* AuRhTe2 (space group R-3m): DFT (PBEsol) ⟨ρλ⟩ (orientational average) 62.14 10⁻¹⁶ Ω m², in-plane ρλ product 69.02 10⁻¹⁶ Ω m², ρλ along the c-axis 51.80 10⁻¹⁶ Ω m², isotropic Poisson ratio (VRH) 0.393, longitudinal sound velocity v_l (polycrystalline) 3.452 km/s, isotropic aggregate V_S 1.452 km/s
* ScPd2Cu (space group P4/mmm): DFT (PBEsol) ⟨ρλ⟩ (orientational average) 44.87 10⁻¹⁶ Ω m², in-plane ρλ product 49.31 10⁻¹⁶ Ω m², ρλ along the c-axis 38.03 10⁻¹⁶ Ω m², isotropic Poisson ratio (VRH) 0.321, longitudinal sound velocity v_l (polycrystalline) 5.167 km/s, isotropic aggregate V_S 2.655 km/s
* AuNiSb2 (space group P-3m1): DFT (PBEsol) ⟨ρλ⟩ (orientational average) 11.46 10⁻¹⁶ Ω m², in-plane ρλ product 10.17 10⁻¹⁶ Ω m², ρλ along the c-axis 15.35 10⁻¹⁶ Ω m², isotropic Poisson ratio (VRH) 0.372, longitudinal sound velocity v_l (polycrystalline) 3.814 km/s, isotropic aggregate V_S 1.723 km/s
* MoCuZn2 (space group P4/mmm): DFT (PBEsol) ⟨ρλ⟩ (orientational average) 10.52 10⁻¹⁶ Ω m², in-plane ρλ product 9.836 10⁻¹⁶ Ω m², ρλ along the c-axis 12.24 10⁻¹⁶ Ω m², isotropic Poisson ratio (VRH) 0.369, longitudinal sound velocity v_l (polycrystalline) 5.023 km/s, isotropic aggregate V_S 2.287 km/s
* BaPd2Au (space group R-3m): DFT (PBEsol) ⟨ρλ⟩ (orientational average) 15.99 10⁻¹⁶ Ω m², in-plane ρλ product 11.73 10⁻¹⁶ Ω m², ρλ along the c-axis 58.05 10⁻¹⁶ Ω m², isotropic Poisson ratio (VRH) 0.323
* La2AsSe (space group P4/mmm): DFT (PBEsol) ⟨ρλ⟩ (orientational average) 20.37 10⁻¹⁶ Ω m², in-plane ρλ product 20.55 10⁻¹⁶ Ω m², ρλ along the c-axis 20.02 10⁻¹⁶ Ω m², isotropic Poisson ratio (VRH) 0.268, longitudinal sound velocity v_l (polycrystalline) 4.510 km/s, isotropic aggregate V_S 2.538 km/s
* AuRh (space group P-6m2), lattice parameters set to IrRh values: DFT (PBEsol) ⟨ρλ⟩ (orientational average) 5.194 10⁻¹⁶ Ω m², in-plane ρλ product 6.061 10⁻¹⁶ Ω m², ρλ along the c-axis 4.039 10⁻¹⁶ Ω m²
* ZrHf2W (space group P4/mmm): DFT (PBEsol) ⟨ρλ⟩ (orientational average) 6.402 10⁻¹⁶ Ω m², in-plane ρλ product 5.224 10⁻¹⁶ Ω m², ρλ along the c-axis 11.66 10⁻¹⁶ Ω m², isotropic Poisson ratio (VRH) 0.331, longitudinal sound velocity v_l (polycrystalline) 3.814 km/s, isotropic aggregate V_S 1.916 km/s